| crystal | symmetry | case | method | remark | result |
|---|---|---|---|---|---|
| one Na atom on free-standing monolayer 1H-MoSe2 with a vacancy of one Mo and all its six Se neighbours | - | where it lands | r2SCAN+rVV10 | - | Bader effective charge of Na, positive for electron loss 0.86 e; Hirshfeld atomic spin moment, Na 0.00 Bohr magnetons; net spin moment 1 Bohr magnetons; shortest sodium–selenium distance 3.24 angstrom; shortest sodium–molybdenum distance 3.64 angstrom |
| Na substituting for Nb in amorphous NbN | - | mean of the per-site values | DFT (r2SCAN) | a learned potential made the glass | Bader effective charge of Na, positive for electron loss 0.81 e; Bader atomic volume of Na 6.6 Å^3; local magnetic moment of Na 0 Bohr magnetons; separation of the sodium atom from its closest neighbor 2.23 angstrom |
| Na substituting for Mo in amorphous Mo2C | - | mean of the per-site values | DFT (r2SCAN) | a learned potential made the glass | Bader effective charge of Na, positive for electron loss 0.74 e; Bader atomic volume of Na 6.5 Å^3; local magnetic moment of Na 0 Bohr magnetons; separation of the sodium atom from its closest neighbor 2.34 angstrom |
| Nb2N | P-31m, trigonal | sodium on the niobium site (Na_Nb) | DFT (r2SCAN) | - | QTAIM atomic charge q(Na) 0.77 e; magnetic moment on the Na atom 0 Bohr magnetons; relaxation volume ΔV_rel 1.3 Å^3; closest Na-N contact 2.25 angstrom |